| crystal | symmetry | functional | remark | result | expt. |
|---|---|---|---|---|---|
| hexagonal zinc(II) sulfide | - | HSE06@PBE | - | theoretical min. direct gap 3.213 eV | band gap = 3.91 eV (2H, 2 K, gap at Gamma) |
| Mg2Bi | P6/mmm, #191 | SevenNet-0 (machine-learned potential) | doubtful: it relaxed to a cell whose proportions differ from the given one's by over 8% | formation energy 0.0 eV atom⁻¹ | - |